Simulation summary

N12 run on Sc2ZrPd3 (P4/mmm, no. 123) finished: density of states within about 0.4 eV of the Fermi level = 0.905 states/eV per atom
r2SCAN+SOC run on Pt3Cu4 (R3, no. 146) finished: density of states within about 0.4 eV of the Fermi level = 0.622 states/eV per atom
WC run on IrPt6Pd (P4/mmm, no. 123) finished: density of states within about 0.4 eV of the Fermi level = 1.486 states/eV per atom
HISS run on MgSc14Hf (P4/mmm), neutral Sc interstitial, 32-atom cell finished: density of states within about 0.4 eV of the Fermi level = 0.950 states/eV per atom
HISS run on CaCuSn (Pnma, no. 62), neutral tin antisite on the calcium site (SnCa), 24-atom supercell finished: density of states within about 0.4 eV of the Fermi level = 0.348 states/eV per atom
vdW-DF2 run on Sc3C (R-3m, no. 166), neutral carbon monovacancy (VC), 36-atom supercell finished: density of states within about 0.4 eV of the Fermi level = 1.303 states/eV per atom
DFT (r2SCAN) run on SrAuSi (P3m1, no. 156), neutral silicon monovacancy (VSi), 54-atom supercell finished: density of states within about 0.4 eV of the Fermi level = 0.487 states/eV per atom
hybrid DFT (HSE06) run on TaIr2 (Pnma, no. 62), titanium on the tantalum site (TiTa), site fraction 1/8 finished: density of states within about 0.4 eV of the Fermi level = 0.364 states/eV per atom
LAK run on Y3RhAgPdGa3 (P-6, no. 174) finished: density of states within about 0.4 eV of the Fermi level = 0.661 states/eV per atom
DFT (r2SCAN) run on MgScNiCu (F-43m, no. 216), zirconium on the scandium site (ZrSc), site fraction 1/8 finished: density of states within about 0.4 eV of the Fermi level = 0.631 states/eV per atom
HSE12s run on Sc4SeS3 (Cmmm, no. 65), bromine on the sulfur site (BrS) (site 1 of 2), site fraction 1/12 finished: density of states within about 0.4 eV of the Fermi level = 0.406 states/eV per atom
DFT (r2SCAN) run on Y2Co17 (R-3m), neutral Co vacancy (10-fold site), 38-atom cell finished: density of states within about 0.4 eV of the Fermi level = 0.902 states/eV per atom, spin polarisation near the Fermi level = -67.20 %, net spin moment of the cell = 55.82 μB, largest spin moment on one atom = 1.973 μB